crystal	symmetry	case	functional	remark	result
interstitial H in a non-crystalline In-Hf-Zn mixed oxide (In:Hf:Zn = 3:1:2 by moles of metal)	-	145-atom supercell, sample 3	r2SCAN + transition-state theory	a learned potential made the glass; the activation energy is too high, to judge by measurements on In-Ga-Zn oxides	Arrhenius E_a of defect diffusivity D, charge +1, 100–400 °C 1.18 eV; log10 of the Arrhenius prefactor of the diffusivity in cm²/s for charge +1 between 100 and 400 °C -2.0
CH3 adsorbed on Si-terminated tetragonal MoSi2(112) precovered with 6.5 CH3 per nm²	-	slab area 1.24 × 10⁻¹⁴ cm² per cell	rev-vdW-DF2	the surface itself rearranges; the layer rearranges into a higher form than its reference, and a lower one may exist; the layer has a lower arrangement that the search missed; may include a further rebuilding of the surface	q_ads (Bader) -0.64 e; work-function difference between the surface with and without the adsorbate 0.08 eV; highest-frequency harmonic mode of the adsorbate 3018 cm-1
bare rutile TiO2(110)	-	ordered monolayer of the carboxylic acid C5H10O2 (R-COOH → RCOO* + H*, R = butyl, H* on a surface anion)	rev-vdW-DF2	not checked against measurements; sensitive to the slab's thickness; a small difference, which magnifies errors; at one density or more, not every molecule is bonded to the surface; at one density or more, protons moved, so the layer isn't quite the equation's product	reaction energy ΔE_r per molecule inserted into the monolayer (from 3.49 to 5.23 molecules/nm², negative if downhill) -1.0 eV
θ-Al2O3	C2/m	Hf on Al's site, charge 0, spin 1/2, on the Al site with 6 O at a mean 1.93 Å, about Cs symmetry, nucleus: Al with 6 O at 1.81 to 1.99 Å, 3.05 Å from the atom with the most spin, mean of 2 alike	PBEsol on HSE06 geometries	the isotropic part lacks core polarization	isotropic component of the aluminum-27 hyperfine interaction 82.9 MHz; b(²⁷Al) = (A_∥ − A_iso)/2 1.56 MHz
reaction Co(acac)2(g) + 2 SiH4(g) → CoSi2(s) + 2 CH3CCH(g) + 2 HCHO(g) + 2 CO(g) + 5 H2(g)	-	acac: acetylacetonate	ωB97M(2) with measured sublimation enthalpies and rev-vdW-DF2's formation energy of the solid	the same calculation in ωB97M-V missed its lab check	reaction enthalpy at 298 K 5.57 eV
Zn diffusion along the (10-11)[1-210] symmetric tilt grain boundary in hcp Ru	-	-	DFT (PBEsol)	the same calculation in r2SCAN missed its lab check	total activation energy for diffusion along [1-210] 4.04 eV; total activation energy for diffusion along [10-1-2] 4.72 eV; minimum activation energy over directions, referenced to bulk diffusion -0.95 eV; activation energy in the easiest direction minus the bulk value, plus the segregation energy -1.51 eV
iron interstitial in amorphous Al2O3	-	+2 charge state, Fermi level at the middle of the gap, averaged over supercells using the most stable site in each	r2SCAN+rVV10 on r2SCAN geometries	not checked against measurements; a learned potential made the glass; the glass settled further in some cells	solution energy with bulk iron as the reference state 0.98 eV; formation energy with μ_Fe set to the energy of an isolated Fe atom -3.90 eV
ordered Sc0.125Al0.875N	No. 8	Ir_{Al}, ordered alloy, Wyckoff position 2a, coordinated by 4 N at an average distance of 1.91 Å	HSE06 hybrid DFT	spin-orbit coupling matters here, and is left out; less sure for a partly filled d or f shell; the host's gap may be too narrow	(-2/-1) double acceptor level above the valence band 3.90 eV; (-2/-1) double acceptor level below the conduction band 1.44 eV; (-3/-2) triple acceptor level above the valence band 4.73 eV; (-3/-2) triple acceptor level below the conduction band 0.62 eV